Q: What does vdW-DF-cx give for Pt2O2SeS in Pm, monoclinic?
A: The energy of mixing from PtOSe and PtOS in the P3m1 structure is 1.282 meV/atom.